Calculated properties

r²SCAN+rVV10 predicts that C18H30O2 (P-1, No. 2) has a bulk modulus B0 of 12 GPa.